Computed values

an O vacancy with added H near the interface of amorphous SiO2 on amorphous InGaZnO4 (model 2), 0.5 Å into the amorphous InGaZnO4 from interface 1 / r²SCAN (remark: one site in one model; shallow levels aren't counted; the passivant doesn't stay bonded at the defect; includes a wider rearrangement of the stack) / stable charge state across the a-InGaZnO₄ band gap: 3 e
near-interfacial V_O defect with one F atom added, a-Al₂O₃ on a-InGaZnO₄, 2.5 Å into the amorphous InGaZnO4 from interface 2 / r²SCAN (remark: one site in one model; shallow levels aren't counted) / stable charge state across the a-InGaZnO₄ band gap: 1 e
Sn_Ga with added H near the a-HfO₂/a-InGaZnO₄ interface, 2.9 Å into the amorphous InGaZnO4 from interface 1 / r²SCAN (remark: one site in one model; shallow levels aren't counted) / stable charge state across the a-InGaZnO₄ band gap: 2 e